Calculations on the (110) surface of Mg2(BO3)F in Pnma (ending in half a plane of O over B, from the bulk band edges) with r²SCAN yield an EA of 1.00 eV.
Calculations on Se$_{Zn}$ in Zn$_4$Se$_3$S in R3m (site 3a at 0 0 0) with r²SCAN with HSE06 band edges (remark: further charges may be stable) yield a transition level ε(+1/+2) measured from the VBM of 0.17 eV, a transition level ε(+1/+2) measured down from the CBM of 2.31 eV, a transition level ε(0/+1) measured from the VBM of 0.55 eV, a donor ionization energy (0/+1) of 1.92 eV, a transition level ε(-2/0) measured from the VBM of 1.69 eV and a transition level ε(-2/0) measured down from the CBM of 0.78 eV.
Calculations on P on Si's site next to a vacancy of Hf in HfSiO4 in I41/amd with r²SCAN (remark: the host may rearrange around P_Si–v_Hf(+1); P_Si–v_Hf can rearrange into a lower defect) yield a metastable transition level ε(0/+1) measured from the VBM of 0.48 eV.
With r²SCAN, we obtain for corundum-type Ta$_2$Mg$_4$O$_9$ an E above hull of 0.0 meV/atom, a cohesion energy of 6.32 eV atom⁻¹, a D$_{calc}$ of 6.20 g/cm³ and an E$_{form}$ (SOC) of -3.096 eV atom⁻¹.
With r²SCAN+rVV10, we obtain for the Ga$_4$Sb$_3$As (100) surface in P-43m (terminated by half a plane of SbAs, with 2 Ga beneath) an isotropic part of the surface stress tensor (positive for tension) of 0.9 N/m.
With r²SCAN+rVV10 with HSE06 band edges, we obtain for O$_{Se}$ in BiAgP$_2$Se$_6$ in R-3 (site 18f at 0.0 0.37 0.63) a number of unpaired spins in charge state +1 of 1, a number of unpaired spins in charge state 0 of 0.00 and a number of unpaired spins in charge state -2 of 0.00.
Calculations on N$_{O}$ in Ba$_4$B$_2$ON$_4$ in Cmce with DD-RSH-CAM yield a transition level ε(0/+1) measured from the VBM of 1.38 eV, a donor ionization energy (0/+1) of 3.52 eV, an acceptor ionization energy (-1/0) of 2.60 eV and a transition level ε(-1/0) measured down from the CBM of 2.30 eV.
With r²SCAN, we obtain for Ga on Al's site next to O on N's site in wurtzite AlN in P63mc a lowest obtained energy ΔE$_{min}$ at 3.08 Å defect spacing and charge +1, measured from the closest-pair configuration of 0.01 eV, a lowest obtained energy ΔE$_{min}$ at 3.64 Å defect spacing and charge +1, measured from the closest-pair configuration of 0.00 eV and a lowest obtained energy ΔE$_{min}$ at 4.37 Å defect spacing and charge +1, measured from the closest-pair configuration of -0.02 eV.
With HSE, we obtain for the K$_2$CdSbS$_4$H (001) surface in P-1 (K-terminated, with Sb beneath, from the bulk band edges) an EA of 1.41 eV.
Calculations on the (101) surface of KO3 in I4/mcm (ending in O over O and K2O2) with r²SCAN yield a specific surface energy of 0.22 J/m^2.
With r²SCAN with HSE06 band edges, we obtain for interstitial H in BaCuSeF in P4/nmm a transition level ε(0/+1) measured from the VBM of 0.96 eV, a donor ionization energy (0/+1) of 1.58 eV, an acceptor ionization energy (-1/0) of 1.34 eV and a transition level ε(-1/0) measured down from the CBM of 1.20 eV.
Calculations on electron self-trapping in InMg$_2$AgSe$_4$ in I-42m with r²SCAN+rVV10 (remark: no self-trapped carrier was found) yield a trapping energy E$_{trap}$ of 0.00 eV.